Q: What does PBEsol+D3 give for GaAlNP(112̄0) surface (space group P3m1, trigonal) (7.0 Å thick film)?
A: The valence band maximum below the vacuum level is 5.4 eV.

Task: estimate the PBE+D3(BJ) result for a sheet of BiSbSeTe2 (space group P2/m) (1 layer).
Answer: valence band maximum below the vacuum level 5.1 eV

Q: What does WC give for a sheet of TiZr2S6?
A: The valence band maximum below the vacuum level is 6.1 eV.

Q: What does LAK give for a two-dimensional structure of BiSbSeS₂?
A: The valence band maximum below the vacuum level is 6.0 eV.

Task: estimate the HSE06@PBE result for the (001) surface of ZnWO4 (space group P2/c) (5.0 Å film).
Answer: valence band maximum below the vacuum level 9.1 eV

Q: What does LAK give for a two-dimensional structure of platinum disulphide (space group P3̄m1, trigonal) (1 ML)?
A: The valence band maximum below the vacuum level is 6.8 eV.

Q: What does RPBE give for a neutral Se vacancy (6-fold site) in a sheet of GeSb2Se2Te2 (28-atom cell) (remark: doubtful)?
A: The valence band maximum below the vacuum level is 5.6 eV.

Q: What does GGA-PBE give for Ba₅P₄(100) surface (space group Pnma, orthorhombic) (8.3 Å thick film)?
A: The valence band maximum below the vacuum level is 2.1 eV.

Q: What does GGA-PBEsol give for a two-dimensional structure of SnSb₂Te₄ (space group R3̄m, rhombohedral) (2 ML)?
A: The valence band maximum below the vacuum level is 4.7 eV.

Q: What does vdW-DF-C09 give for Cu₂InAlO₄(010) surface (space group C2/m, monoclinic) (6.1 Å thick film)?
A: The valence band maximum below the vacuum level is 5.0 eV.

Task: estimate the PBE+D3(BJ) result for a sheet of 1T-PtSe2 (space group P-3m1) (1 layer).
Answer: valence band maximum below the vacuum level 5.6 eV

Task: estimate the GGA-PBEsol result for In₂CS(112̄0) surface (space group P3m1, trigonal) (7.6 Å thick film).
Answer: valence band maximum below the vacuum level 5.0 eV

Q: What does WC give for lithium hexafluorohafnate(112̄0) surface (space group P3̄1m, trigonal) (5.0 Å thick film)?
A: The valence band maximum below the vacuum level is 8.5 eV.

Task: estimate the rVV10 result for a film with its surfaces parallel to the (110) planes of lithium zinc nitride (film thickness ~10 Å).
Answer: valence band maximum below the vacuum level 4.0 eV

Task: estimate the HSE06@PBE result for a two-dimensional structure of Ga₂SeS (space group P3̄m1, trigonal) (3 ML) (remark: doubtful).
Answer: valence band maximum below the vacuum level 6.1 eV

Q: What does r²SCAN give for a film with its surfaces parallel to the (101̄0) planes of aluminium nitride (film thickness ~8 Å)?
A: The valence band maximum below the vacuum level is 5.9 eV.

Q: What does r2SCAN+rVV10 give for a sheet of SnBiSbTe4 (space group R3m) (1 layer) (remark: doubtful)?
A: The valence band maximum below the vacuum level is 5.1 eV.

Q: What does DFT-LDA give for a two-dimensional structure of boron nitride (space group P6̄m2, hexagonal) (2 ML) (remark: doubtful)?
A: The valence band maximum below the vacuum level is 6.1 eV.

Q: What does vdW-DF-C09 give for elemental silicon(001) surface (space group C2/m, monoclinic) (film thickness: 11.0 Å, termination: H)?
A: The valence band maximum below the vacuum level is 5.0 eV.

Task: estimate the r²SCAN result for beta-cristobalite silicon(IV) oxide(110) surface (space group I4̄2d, tetragonal) (8.9 Å thick film).
Answer: valence band maximum below the vacuum level 8.5 eV
Experiment gives SiO2 (amorphous) an ionisation energy of 9.4 eV.

Task: estimate the GGA-PBE result for SiGe(112̄0) surface (space group R3m, rhombohedral) (film thickness: 13.9 Å, termination: H).
Answer: valence band maximum below the vacuum level 4.5 eV

Task: estimate the GGA-PBEsol result for YSc₂InN₄(100) surface (space group I4̄m2, tetragonal) (6.9 Å thick film).
Answer: valence band maximum below the vacuum level 3.8 eV

Task: estimate the PBE+D3(BJ) result for a sheet of Pt2SSe3 (space group P2/m) (1 layer).
Answer: valence band maximum below the vacuum level 4.8 eV

Q: What does TPSS give for beta-trilithium antimonide(110) surface (18.5 Å thick film)?
A: The valence band maximum below the vacuum level is 3.9 eV.
Experimentally, Li3Sb (α, Na3As type, P63/mmc) has an ionisation energy of 3.9 eV (photoemissive threshold).

Task: estimate the r2SCAN+D4 result for a sheet of InGaSSe (space group R3m) (2 layers) (remark: doubtful).
Answer: valence band maximum below the vacuum level 5.6 eV

Q: What does PBE+D3(BJ) give for Cd₅S₃Se₂(112̄0) surface (space group R3m, rhombohedral) (4.3 Å thick film)?
A: The valence band maximum below the vacuum level is 5.8 eV.

Q: What does HSE06@PBE give for MgZnO₂(112̄0) surface (space group R3m, rhombohedral) (6.5 Å thick film)?
A: The valence band maximum below the vacuum level is 7.1 eV.

Q: What does HSE06@PBE give for bismuth oxyselenide(101) surface (space group I4/mmm, tetragonal) (3.7 Å thick film)?
A: The valence band maximum below the vacuum level is 5.6 eV.
In experiments on Bi2O2Se (I4/mmm), the ionisation energy is 5.1 eV (n-type, valence band level).

Task: estimate the PBE+D3(BJ) result for a two-dimensional structure of Ga₂Te₂ClI (space group P2/m, monoclinic) (3 ML) (remark: doubtful).
Answer: valence band maximum below the vacuum level 6.0 eV

Task: estimate the r²SCAN result for In₃PAsSb(010) surface (space group Imm2, orthorhombic) (6.5 Å thick film).
Answer: valence band maximum below the vacuum level 4.9 eV

Task: estimate the HSE06@PBE result for GaAlAsSb(112̄0) surface (space group P3m1, trigonal) (4.2 Å thick film).
Answer: valence band maximum below the vacuum level 5.7 eV

Q: What does GGA-PBEsol give for Cd₂Hg₂S₃Se(112̄0) surface (space group P3m1, trigonal) (6.4 Å thick film)?
A: The valence band maximum below the vacuum level is 5.9 eV.